Computed values

| compound | symmetry | system | theory | remark | result | experiment |
|---|---|---|---|---|---|---|
| cubic ZrN | Fm-3m, cubic | vacancy-assisted Ni migration, occupying the N lattice site, associated with a missing N atom | optB86b-vdW on r²SCAN geometries | not checked against measurements; activation energies built on it missed their lab check | migration barrier in all three dimensions 3.07 eV; highest transition-state energy among the impurity hops, referenced to the ground-state impurity–vacancy complex 2.62 eV | - |
| a CuInP2S6-type monolayer of CuInP2Se6 | - | in a form with no polar shift, on its own relaxed lattice | PBEsol | not checked against measurements | energy relative to the polar phase 55.27 meV per 10-atom cell | - |
| bare TiN(100) | - | reaction HfCp2Cl2 → Hf(C5H5)Cl2* + C5H5* (HfCp2Cl2 = dichlorobis(cyclopentadienyl)hafnium), 1.16 nm² cell | r²SCAN+rVV10 | this method missed its lab check on barriers; the path was followed in a higher electronic state | activation energy Ea referenced to the adsorbed state 1.22 eV; transition-state energy relative to the separated reactants -0.10 eV | - |
| CH4 adsorbed on Al-terminated Al3Ta(110) | - | - | r²SCAN+rVV10//rev-vdW-DF2 | the same calculation in rev-vdW-DF2 missed its lab check on binding energies | harmonic-oscillator adsorption free energy at 10 Pa, 200 °C 0.66 eV; harmonic-oscillator adsorption free energy at 10 Pa, 300 °C 0.82 eV; harmonic-oscillator adsorption free energy at 10 Pa, 400 °C 0.96 eV | - |
| HNMe2 adsorbed on bare Si0.5Ge0.5(100), with buckled dimers (p(2×2)) | - | coverage 0.82 per nm², intact | r²SCAN+rVV10 | one random arrangement of the alloy | Bader charge on the adsorbate (net, positive for electron loss) -0.03 e; vacuum level shift ΔE_vac due to adsorption -0.93 eV | - |
| GaN(10-10) (clean surface) | - | O atom (in Cl2MoO2; bonded to Mo) of reacted MoO2Cl2 (split into ClMoO2 (on Ga and N) and Cl (on Ga)), θ = 1.01 nm⁻² | PBEsol ΔSCF on r²SCAN+rVV10 geometries | not checked against measurements; other products may be lower; less sure, as electrons probably drifted into a level that the hole pulls down | EB(O 1s) − EB(O 1s, O bonded to Mo in MoO2Cl2 gas) -2.35 eV | - |
| interstitial O in non-crystalline In-Ga oxide of metal ratio In:Ga = 2:1 | - | at a site where it rests at charge 0 as a peroxide ion, with O bonded to In at 2.18 Å, In at 2.23 Å, In at 2.26 Å, and O bonded to In at 2.17 Å, In at 2.43 Å, In at 2.56 Å | HSE06 (relaxed in HSE06) | a learned potential made the glass; not checked against measurements, and a related check on crystals missed; one site in one model | defect correlation energy U_eff -0.89 eV | - |
| amorphous Ga-Zn-O with Ga:Zn = 1:1 | - | O atom (neighbours Ga at 1.84 Å (which has 4 O), Ga at 1.86 Å (3 O), Zn at 2.02 Å (4 O); 3.1 Å from the defect) at an O vacancy (charge +1; the missing O was bonded to 2 Ga and 1 Zn; nearest metals Ga at 1.7 Å, Ga at 2.9 Å, Zn at 3.0 Å, Ga at 3.0 Å and Ga at 3.7 Å) | HSE06 on r²SCAN geometries | a learned potential made the glass; this form is never the stable one in HSE06 | local s spin magnetization inside the PAW sphere 0.009 electrons; p component of the local spin magnetization in the PAW sphere 0.050 electrons | - |
| amorphous SiO2 with 4.1 OH per nm² | - | band of the antisymmetric Hf-Cl stretch of Cl bonded to Hf (mixed with the torsion of OH bonded to Si; one mode per cell) at the reacting site after the step O-H* + HfCl4 → O-HfCl3* + HCl, 1.5 nm² cell | PBEsol | not checked against measurements; one small patch, and a learned potential made the glass; the product may have lower forms; less sure, as it couples to atoms that were held | integrated IR absorption intensity per cell, polarised along the surface normal 0.3 km/mol | - |
| beta-MoCl3 | - | - | rev-vdW-DF2 | not checked against measurements; open d shells are described poorly without a U | enthalpy of formation -1.06 eV atom⁻¹ | MoCl3 (phase not stated): formation enthalpy = -92.5 kcal/mol (298 K) |
| (211) cubic NiAl surface | Pm-3m, cubic | Ni site 0.18 Å under the highest surface atom, stepped slab, 16.3 Å thick, 4.95 × 8.09 Å² cell | r²SCAN | - | QTAIM atomic charge -1.66 e; minimum Ni-Al distance 2.302 Å | - |
| gas-phase dissociative ionization e⁻ + GeHEt2 → GeHEt + C2H5⁺ + 2 e⁻ | - | - | CCSD(T)//ωB97X-D3(BJ) | not checked against measurements | thermochemical threshold Eth(0 K) 10.08 eV | - |
| polar orthorhombic (Pca21) ZrO2 with Sc on 6.25% of the cation sites, compensating vacancies on 1.56% of the O sites and uncompensated vacancies on 1.56% of the O sites | - | stress-free, one quasi-random Zr30Sc2O62 cell, single domain, axis 1 the long one and 3 along the polarization as counted from fluorite | HSE06 | not checked against measurements | piezoelectric tensor component d33 -1.8 pm/V; piezoelectric tensor component d31 -3.0 pm/V; piezoelectric tensor component d32 -2.1 pm/V; piezoelectric tensor component d15 -3.0 pm/V; piezoelectric tensor component d24 8.3 pm/V; film piezoelectric modulus d33,f under substrate clamping, along c -3.31 pm/V | - |
| SiH2Cl/CoSi2(111) (Si termination, CH2CHCH2 precoverage 6.3 nm⁻²) | - | in-plane cell area 1.12 nm² | rev-vdW-DF2 | the surface itself rearranges; the layer rearranges into a higher form than its reference, and a lower one may exist; the search may have missed a lower arrangement of the layer | nearest-neighbour Si_ads–Co_surf distance 2.21 Å; nearest-neighbour distance from adsorbate Si to surface Si 2.44 Å; nearest-neighbour H_ads–Si_surf distance 1.62 Å; longest Si-H bond length in the adsorbate 1.77 Å; Si–Cl bond length in the adsorbate 2.13 Å | - |
| amorphous InGaZnO4 with a low mass density of 5.24 g cm⁻³ | - | Ga atom (bonded to 4 O; 3.24 Å from the defect) at interstitial H (charge +1; as a hydroxyl; nearest metals Zn at 2.4 Å, In at 2.6 Å, In at 2.9 Å, In at 3.1 Å and Ga at 3.2 Å) | HSE06 on r²SCAN geometries | such values missed their lab check; a learned potential made the glass | ⁷¹Ga quadrupolar coupling constant C_Q -26.6 MHz | - |
| reaction MoO(PhEt)* → MoO* + PhEt* on Mo(321) | - | PhEt: ethylbenzene | harmonic transition-state theory on optB88-vdW//rev-vdW-DF2 | the same calculation in rev-vdW-DF2 missed its lab check on barriers | log10 kf(200 °C) in s⁻¹ 5.5; log10 kf(300 °C) in s⁻¹ 6.8; log10 kf(400 °C) in s⁻¹ 7.7; log10 kb (s⁻¹ per site, unit coverages) at 300 °C 7.2 | - |
| splitting of adsorbed C2 into 2 adsorbed carbon atoms on the (100) face of CoSi terminated by cobalt and silicon | - | - | harmonic transition-state theory on RPBE//rev-vdW-DF2 | the surface itself rearranges | log10 kf(200 °C) in s⁻¹ -13.2; log10 kf(300 °C) in s⁻¹ -8.6; log10 kf(400 °C) in s⁻¹ -5.4; log10 kb (s⁻¹ per site, unit coverages) at 300 °C 5.9 | - |
| orthorhombic Cu3Al | Pmmn, orthorhombic | Al content 0.2 at.% above stoichiometry, b axis longer than a | RPBE + dilute-defect thermodynamics | the same calculation in r2SCAN missed its lab check on diffusion in compounds | effective activation energy for diffusion via Al vacancies along the b axis at 300 °C (formation + migration) 2.31 eV; effective activation energy for diffusion via Cu vacancies along the b axis at 300 °C (formation + migration) 1.53 eV; total effective activation energy Qb for diffusion parallel to the b axis by the Cu antisite/vacancy defect pair at 300 °C, sum of formation and migration terms 2.71 eV; Q_eff for Cu interstitial-mediated diffusion, ∥ b, 300 °C (E_f + Em) 2.94 eV | - |
| clean W(110) | - | reaction Ta(NtBu)(NMe2)3 → C10H26N4Ta* + H* (by C-H scission; Ta(NtBu)(NMe2)3 = (tert-butylimido)tris(dimethylamido)tantalum) at a full inhibitor layer of aniline (bound by aniline → C6H6N* + ½ H2; 2.0 per nm²), 1.48 nm² supercell, gas pressure 10 Pa | transition-state theory on optB88-vdW//r²SCAN+rVV10 | not checked against measurements; with estimated vibrations | Arrhenius Ea of the reaction from the adsorbed state at 250 °C 0.43 eV; log10 k_fwd (k_fwd in s⁻¹, adsorbed reactant) at 250 °C 5.0; log kb (base 10, backward reaction, s⁻¹) at 250 °C 5.9; log10 γ (γ = reaction probability per collision) at 250 °C -3.7 | - |
| diamond cubic Si | Fd-3m, cubic | Ge–N complex (Ge_Si–N_Si), charge 0, spin 1/2, about C3v symmetry, nucleus: Si with 4 Si at 2.35 Å, 3.77 Å from the atom with the most spin, mean of 3 alike | DD-PBE0 on HSE06 geometries | sensitive to the k-mesh; the isotropic part lacks core polarization | isotropic hyperfine constant a(²⁹Si) -27.6 MHz; ²⁹Si dipolar hyperfine coupling T (A∥ = a_iso + 2T) -3.71 MHz | - |
| cubic GaAs | F-43m, cubic | Mg_Ga at the Ga core of the 30° Shockley partial dislocation, Burgers vector 1/6⟨112⟩, line along ⟨110⟩, glide plane (111), core structure: glide set, with its core atoms paired along the line, one defect per 16.0 Å of line | HSE06 on r²SCAN geometries | not checked against measurements; includes the potential of a charged line, which depends on the cell | ε(+1/-1) − E_VBM,bulk at the core 0.67 eV | - |
| RhF + Cl⁻ channel of DEA to gaseous RhFCl | - | - | ωB97M-V//ωB97X-D3(BJ) | not checked against measurements | thermochemical threshold Eth(0 K) -0.17 eV | - |
| one adsorbed Rh atom at an A-type step (square microfacet) of Rh(111) with an alternating Rh–Sb step edge | - | - | RPBE | the adatom is metastable, as it's lower once it enters or rearranges the surface; the added element's arrangement is assumed | energy change on moving from the terrace to the foot of the step -0.921 eV | - |
| one Al atom on a substrate-free 1H-WS2 single layer with an isolated S vacancy in the upper atomic plane of S | - | - | rev-vdW-DF2 on r²SCAN+rVV10 geometries | not checked against measurements; assumes that the spin changes freely | penetration barrier from above, relative to the landing site 4.88 eV; energy barrier for penetration through the sheet from below, measured from the landing site 4.49 eV | - |
| Ge(100) (2×1) reconstructed surface with every dimer atom capped by one H | - | Ge2H6 adsorbed, A = 1.28 nm² per cell | r²SCAN+rVV10 | - | dipole moment change per cell upon adsorption (positive end outward = positive) 0.00 e Å; zero-point energy correction to the adsorption energy 0.02 eV; molar entropy of adsorption (harmonic) at 250 °C and 1 bar -148 J/(mol K) | - |
| O-precovered Ru(0001) (0.25 ML, hcp sites, 2×2) | - | C atom (bonded to H, 2 C and Ru, and to Ru of the surface) of intact adsorbed (benzene)(1,3-cyclohexadiene)ruthenium, θ = 0.99 nm⁻² | RPBE ΔSCF on r²SCAN+rVV10 geometries | not checked against measurements | core-level C 1s binding-energy shift (relative to C bonded to H, 2 C and Ru in gaseous Ru(C6H6)(chd), 1.42, 1.43 and 2.13 Å from its heavy neighbours, after adding the adsorbate-free surface's work function) -0.25 eV | - |
| aqueous cleavage of the Si-N bond of Si(NH2)3-NHSiH3 (a cluster model of silicon nitride) by water (helped by NH4⁺) | - | with 3 extra explicit water molecules and 1 M etchant, via an associative route | r²SCAN-D4/SMD//B3LYP-D4 | this method missed its lab check; in ωB97M-V/SMD it lies below a neighboring minimum, so is no barrier from that side | free energy of the third activated complex (H transfer) relative to the sum of the individual reactant free energies at 25 °C -34.0 kJ mol⁻¹ | - |
| cubic Dy2O3 | - | interstitial Cl (Cl_i) | DD-RSH-CAM | a lower state may be missing; this method missed its lab check | most positive thermodynamically stable charge state 1 e | - |
| amorphous mixed oxide of indium, gallium and zinc in the atomic proportions 5:1:6 | - | O atom (of a hydroxyl; neighbours Zn at 2.04 Å (which has 5 O), Zn at 2.09 Å (4 O), In at 2.22 Å (6 O); H at 1.011 Å; 1.01 Å from the defect) at an O vacancy holding two H (charge +2; as one H on metal and a hydroxyl; the missing O was bonded to 2 In and 1 Ga; nearest metals Ga at 1.7 Å, In at 2.1 Å, Zn at 3.2 Å, In at 3.3 Å and Zn at 3.4 Å) | HSE06 ΔSCF on r²SCAN geometries | a learned potential made the glass; without the cell's charged background, about 0.2 eV higher per unit of positive charge | O 1s core-level shift (CLS) from the mean O binding energy in the pristine film 1.48 eV | - |
| gas-phase reaction Cd(NEt2)2 → Cd(NEt2) + NEt2 | - | - | a collision-limit estimate on ωB97M-V//PBE0-D3(BJ) | not checked against measurements | upper-limit estimate of log10(k∞ / s⁻¹) at T = 200 °C -6.6; upper-limit estimate of log10(k∞ / s⁻¹) at T = 300 °C -1.9; upper-limit estimate of log10(k∞ / s⁻¹) at T = 400 °C 1.4 | - |
| clean Cu(111) | - | etch step CH3Cl(g) → CH3 (on 3 Cu) + Cl (on 3 Cu) (CH3Cl breaking its C-Cl bond), surface area of 0.88 nm² per cell | r²SCAN+rVV10 | - | chlorine-carbon distance in the transition-state geometry, for the bond that breaks 2.32 Å; lower bound on ν‡, the imaginary frequency at the saddle point 376 cm^-1 | - |
| Pca2₁ HfO2 with Y on 3.12% and Ta on 3.12% of the cation sites | - | unstressed, a single quasi-random Hf30YTaO64 supercell, uniform P reversal in which polar and spacer layers trade places | r²SCAN | the same calculation in r2SCAN+rVV10 missed its lab check; another path to the same state is lower; real films switch at far lower fields | theoretical intrinsic coercivity from the steepest slope of the polarization-reversal path, forward 17.7 MV/cm; Ec,int from the path's maximum slope, backward direction 16.5 MV/cm | - |